First-principles data

Calculations on an O atom (bonded to 3 Ga and 1 Zn; to 2 Ga without the defect; 3.39 Å from the defect) at an O vacancy holding one H (charge -1; as H on metal; the missing O was bonded to 1 In and 2 Ga; nearest metals Ga at 1.7 Å, Ga at 1.8 Å, In at 2.5 Å, Ga at 3.4 Å and Zn at 3.4 Å) in amorphous InGaZnO4 quenched at 270 K/ps with LAK on r²SCAN geometries (remark: such values missed their lab check; a learned potential made the glass; metals trap two of the electrons, and in HSE06 such forms are almost never as stable as charge +1; includes a lasting rearrangement of the glass; the sign means little, as η is near 1) yield a ¹⁷O NMR quadrupolar coupling parameter C_Q of -4.13 MHz.